DFT results

an adlayer of N(CH3)2 on Si-terminated NiSi2(111), 1.15 nm² cell / r2SCAN+rVV10//rev-vdW-DF2 (remark: not checked against measurements) / mean formation energy per adsorbate at 6.1 per nm², referenced to CH4(g), NH3(g) and H2(g) 1.83 eV